Task: estimate the HSE06 defect energies in mass action result for 4H-SiC grown at T = 1400 °C with anion share 1 and doped with Al to 10^17.7 cm^-3 (remark: an upper limit).
Answer: decimal logarithm of the compensation charge density in cm⁻³ 12